[BEEF-vdW] Bi5In5Sn2 [No. 12]: density of states within about 0.4 eV of the Fermi energy = 0.515 states/eV per atom
[DFT-r2SCAN] NbCr4Ga [F-43m], neutral Nb vacancy, 24-atom cell: density of states within about 0.4 eV of the Fermi energy = 0.786 states/eV per atom
[PBEsol+SOC] VPtSe3Te, I substituting for Se (site 3 of 3) in a sheet, 16.7% I: density of states within about 0.4 eV of the Fermi energy = 0.486 states/eV per atom, total spin moment ms of the cell = 1.922 Bohr magnetons, maximum atom-resolved spin moment = 1.137 Bohr magnetons, largest absolute orbital contribution to an atom's magnetic moment = 0.019 Bohr magnetons
[DFT-PBEsol] Co2AgCu2 [R-3m]: density of states within about 0.4 eV of the Fermi energy = 0.633 states/eV per atom, electron spin polarization in an energy window around EF = -50.68 %, maximum atom-resolved spin moment = 1.672 Bohr magnetons
[optB88-vdW] Hf2GaC [R3m], Ge substituting for Ga, 1 in 7: density of states within about 0.4 eV of the Fermi energy = 0.334 states/eV per atom
[DFT-HSE06] B4OsPu [No. 65] (remark: not the ground state): density of states within about 0.4 eV of the Fermi energy = 0.117 states/eV per atom, electron spin polarization in an energy window around EF = 21.49 %, maximum atom-resolved spin moment = 4.422 Bohr magnetons
[DFT-r2SCAN] FeGe8Y4 [No. 25], neutral vacant Ge site (VGe) (site 4 of 8), 26 atoms/cell: density of states within about 0.4 eV of the Fermi energy = 0.419 states/eV per atom, electron spin polarization in an energy window around EF = -8.17 %, total spin moment ms of the cell = 5.215 Bohr magnetons, maximum atom-resolved spin moment = 2.578 Bohr magnetons
[DFT-r2SCAN] Al2AsGa3N3Sb [No. 8] (remark: doubtful): density of states within about 0.4 eV of the Fermi energy = 0.093 states/eV per atom